Calculated properties

YC2 (C2/m) was studied in HSE12, where its density of states within about 0.4 eV of the Fermi level equals 0.063 states/eV per atom.
Scandium at the iridium position in IrMo3 (Pm-3n, No. 223) (1 out of 8) was studied in DFT (PBEsol), where its density of states within about 0.4 eV of the Fermi level equals 1.008 states/eV per atom.
Within OFR2, Lu5OSi3 (Fmmm, No. 69) is found to have a density of states within about 0.4 eV of the Fermi level of 0.579 states/eV per atom.
Molybdenum at the silicon position in Si2Ti (P3212, No. 153) (1 out of 18) was studied in DFT (PBEsol), where its density of states within about 0.4 eV of the Fermi level equals 0.482 states/eV per atom.
Within DFT (PBEsol), palladium at the nickel position in HfNi4Pt (F-43m, No. 216) (1 out of 16) is found to have a density of states within about 0.4 eV of the Fermi level of 1.130 states/eV per atom.
Silver at the copper position in Cu2Hf3Zn3 (P-62m, No. 189) (1 out of 6) was studied in OFR2, where its density of states within about 0.4 eV of the Fermi level equals 0.735 states/eV per atom.
Within HSE06 hybrid DFT, gallium at the gold position in AuC3V4 (P63/mmc, No. 194) (x_Ga = 16.7%) is found to have a density of states within about 0.4 eV of the Fermi level of 0.404 states/eV per atom.
The neutral hydrogen interstitial in BiPTi2 (P63/mmc, No. 194) (32-atom supercell) was studied in DFT (PBEsol), where its density of states within about 0.4 eV of the Fermi level equals 0.489 states/eV per atom.
Within BEEF-vdW, Au2FeZn (Fm-3m, No. 225) is found to have a density of states within about 0.4 eV of the Fermi level of 0.735 states/eV per atom, a spin polarisation near the Fermi level of -62.11 %, a largest spin moment on one atom of 2.857 μB, a magnetocrystalline anisotropy (positive for an easy axis) of 0.000 meV/atom, a magnetocrystalline anisotropy per volume (positive for an easy axis) of 0.000 MJ/m³ and an orbital moment of the most magnetic element of 0.040 μB.
Within HISS, zirconium at the tantalum position (site 3 of 3) in ordered Ta0.75Nb0.25Mo (P4/mmm, No. 123) (1 out of 12) is found to have a density of states within about 0.4 eV of the Fermi level of 0.688 states/eV per atom.
BaF6Ir (R-3m, No. 166) was studied in r2SCAN meta-GGA (remark: doubtful: the run may have ended in a false, metastable or unconverged electronic or spin state), where its density of states within about 0.4 eV of the Fermi level equals 0.471 states/eV per atom and its spin polarisation near the Fermi level equals -89.58 %.
Within HSE06 hybrid DFT, Zn substituting for Pd (site 1 of 2) in Co3PtPd2 (P3m1) (12.5% Zn) (remark: doubtful: the cells may be in different spin or electronic states, so their differences needn't come from the stated change) is found to have a density of states within about 0.4 eV of the Fermi level of 0.321 states/eV per atom, a spin polarisation near the Fermi level of -10.10 %, a net spin moment of the cell of 28.52 μB and a largest spin moment on one atom of 2.380 μB.
Within DFT (PBEsol), aluminum at the cobalt position in CoMnNiPd (P42/mmc, No. 131) (1 out of 8) is found to have a density of states within about 0.4 eV of the Fermi level of 1.176 states/eV per atom, a spin polarisation near the Fermi level of -1.56 %, a net spin moment of the cell of 41.97 μB and a largest spin moment on one atom of 3.185 μB.
Within HSEsol, ruthenium at the iridium position (13-fold site) in Al4HfIr5 (P4/mmm, No. 123) (1 out of 20) is found to have a density of states within about 0.4 eV of the Fermi level of 0.145 states/eV per atom.
A neutral vanadium-site vacancy (next to 2 S, 2 Se and 8 V) in S2Se2V5 (C2/m, No. 12) (27-atom supercell) was studied in r²SCAN+rVV10+SOC, where its density of states within about 0.4 eV of the Fermi level equals 0.711 states/eV per atom.
Within HISS, Au4SrZn6 (P-6m2, No. 187) is found to have a density of states within about 0.4 eV of the Fermi level of 0.315 states/eV per atom.